- surface reaction Si$_{2}$H$_{6}$(ads) → 2 SiH$_{3}$(ads) on Si-terminated Mo$_{3}$Si(110) with 3.7 N(CH$_{3}$)$_{2}$ per nm² coadsorbed, 1.35 nm² cell: optB88-vdW//rev-vdW-DF2 (remark: the same calculation in rev-vdW-DF2 missed its lab check on clean surfaces' barriers; the layer rearranges into a higher form than its reference, and a lower one may exist; an adsorbate has partly split; an adsorbed state may be short-lived; the search may have missed a lower arrangement of the layer) activation barrier from the adsorbed reactant 0.23 eV
- surface reaction CF$_{3}$CCHC(CF$_{2}$)O* → CF$_{2}$CCHC(CF$_{2}$)O* + F* over θ-CuAl$_{2}$(101) (Al/Cu termination): optB88-vdW//rev-vdW-DF2 (remark: the same calculation in rev-vdW-DF2 missed its lab check) activation barrier from the adsorbed reactant 0.22 eV
- SiH$_{2}$Br$_{2}$* dissociation to SiH$_{2}$Br* + Br* at the (111) surface of molybdenum: rev-vdW-DF2 (remark: this method missed its lab check; it probably has a faster way to split; the saddle is mainly another motion than the bond's breaking; further bonds break past the saddle) activation barrier from the adsorbed reactant 0.02 eV, energy of the transition state relative to the gas-phase reactant -0.87 eV
- dissociation of adsorbed AlFI$_{2}$ into AlI$_{2}$* and F* on Al-terminated Ni$_{2}$Al$_{3}$(10$\bar{1}$1): RPBE//rev-vdW-DF2 activation barrier from the adsorbed reactant 0.43 eV, energy of the transition state relative to the gas-phase reactant -1.52 eV
- the reaction cyclo[C(CH2CH3)(O)CHCHCHCH]* → (EtCp)* + O* on Ir(100): rev-vdW-DF2 (remark: this method missed its lab check) activation barrier from the adsorbed reactant 0.59 eV
- Mo(HBr)(NH$_{2}$)Br* dissociation to Mo(NH$_{2}$)Br* + HBr* on β-Mo$_{2}$N(001) (Mo/N termination): rev-vdW-DF2 (remark: this method missed its lab check) activation barrier from the adsorbed reactant 0.13 eV
- reaction AlH(CH$_{3}$)$_{2}$* → Al(CH$_{3}$)$_{2}$* + H* on Al-terminated Al$_{3}$Ta(110) precovered with 8.6 CH$_{3}$O per nm², 1.4 nm² cell: optB88-vdW//rev-vdW-DF2 (remark: the same calculation in rev-vdW-DF2 missed its lab check on clean surfaces' barriers; the surface itself rearranges; the layer rearranges into a higher form than its reference, and a lower one may exist; an adsorbed state may be short-lived; the layer has a lower arrangement that the search missed; the barrier may be too low, as DFT didn't follow the whole path) activation barrier from the adsorbed reactant 0.59 eV
- reaction Pt(CH3)3(Cp)* → Pt(CH2)(CH3)2(Cp)* + H* on Si-terminated PtSi(011) (axes b < a < c) precovered with 2.5 H per nm², 1.58 nm² cell: r2SCAN+rVV10//rev-vdW-DF2 (remark: the same calculation in rev-vdW-DF2 missed its lab check on clean surfaces' barriers) activation barrier from the adsorbed reactant 0.99 eV, energy of the transition state less that on the clean surface, both relative to the gas -0.12 eV
- the reaction SiHCl3* → SiHCl2* + Cl* on Si-terminated C54-TiSi2(111) precovered with 5.9 I per nm², 1.36 nm² cell: rev-vdW-DF2 (remark: this method missed its lab check on clean surfaces' barriers; the layer has a lower arrangement that the search missed; the surface itself rearranges; only an estimate, as no saddle converged) activation barrier from the adsorbed reactant 1.71 eV, energy of the transition state relative to the gas-phase reactant 1.33 eV
- reaction Ru(tmm)(CO)3* → Ru(tmm)(CO)2* + CO* on Al-terminated RuAl(100) precovered with 6.2 CH3 per nm², 1.61 nm² cell, tmm: trimethylenemethane: RPBE//rev-vdW-DF2 (remark: DFT didn't follow the whole path; the reactant is unbound in this method, so this means little) activation barrier from the adsorbed reactant 3.38 eV
- reaction CH* → C* + H* on Al-terminated D023-ZrAl3(110): r2SCAN+rVV10//rev-vdW-DF2 (remark: the same calculation in rev-vdW-DF2 missed its lab check; the surface itself rearranges) activation barrier from the adsorbed reactant 1.88 eV
- reaction Hf(CH3O)(MeCp)* → Hf(CH3O)* + (MeCp)* on Hf/N-terminated HfN(100): r2SCAN+rVV10//rev-vdW-DF2 (remark: the same calculation in rev-vdW-DF2 missed its lab check) activation barrier from the adsorbed reactant 2.00 eV
- the reaction NiCl2* → NiCl* + Cl* on Ni/Si-terminated NiSi(111) precovered with 7.8 Ni per nm², 1.16 nm² cell: rev-vdW-DF2 (remark: this method missed its lab check on clean surfaces' barriers; it may split as it lands; the barrier may be too high, as the path starts above the reactants' lowest state; the saddle has no imaginary mode on a rigid slab) activation barrier from the adsorbed reactant 0.26 eV
- surface step chd* → cyclo[CH$_{2}$CHCHCHCHCH]* + H* on the Ru(0001) surface carrying 2.0 preadsorbed CH$_{2}$CHCHCH$_{2}$ per nm², 1.02 nm² cell, chd: 1,3-cyclohexadiene: r2SCAN+rVV10//rev-vdW-DF2 (remark: the same calculation in rev-vdW-DF2 missed its lab check on clean surfaces' barriers; the barrier may be too high, as the path starts above the reactants' lowest state) activation barrier from the adsorbed reactant 0.37 eV, energy of the transition state less that on the clean surface, both relative to the gas 0.96 eV
- dissociation of adsorbed AlH(CH$_{3}$)Cl into Al(CH$_{3}$)Cl* and H* on Al-terminated NiAl(100): RPBE//rev-vdW-DF2 activation barrier from the adsorbed reactant 0.35 eV, energy of the transition state relative to the gas-phase reactant -1.51 eV
- Si$_{2}$H$_{6}$* dissociation into SiH$_{3}$SiH$_{2}$* and H* on Si-terminated CoSi$_{2}$(111) with 9.9 preadsorbed Cl atoms per nm², 1.12 nm² cell: rev-vdW-DF2 (remark: this method missed its lab check on clean surfaces' barriers; the surface itself rearranges; the layer has a lower arrangement that the search missed; the layer rearranges into a higher form than its reference, and a lower one may exist; may include a further rebuilding of the surface; a lower path may have been missed) activation barrier from the adsorbed reactant 1.83 eV